DFT results

WC run on Hf2TiTaO8 in P2 (remark: doubtful: it includes the strain energy of another functional's geometry) finished: heat of formation = -3.2 eV atom⁻¹